Computed values

| compound | symmetry | functional | computed HOMO-LUMO energy gap ΔE_HL [eV] |
|---|---|---|---|
| GaAlAsSb | P3m1 | SCAN | 0.000 |